Computed values

pristine (100) facet of Cu, ordered monolayer of the thiol C12H26S (R-SH → RS* + ½ H2, R = dodecyl), coverage 3.94 molecules nm⁻², 1 per surface cell
functional: r²SCAN+rVV10 on rev-vdW-DF2 geometries
remark: this kind of calculation missed its lab check; without the metal adatoms that real thiolates bind; such changes were mostly too negative
overlayer-induced change in work function ΔW: -1.54 eV

bare (-111) surface of the monoclinic polymorph of HfO2, ordered monolayer of the thiol C11H25NS (R-SH → RS* + H*, R = 11-aminoundecyl, H* on a surface anion), coverage 4.58 molecules nm⁻², 2 per surface cell
functional: r²SCAN+rVV10 on rev-vdW-DF2 geometries
remark: this kind of calculation missed its lab check; such changes were mostly too negative; protons moved, so the layer isn't quite the equation's product
work function shift ΔΦ on coating (vacuum-level step, excluding band bending): -0.43 eV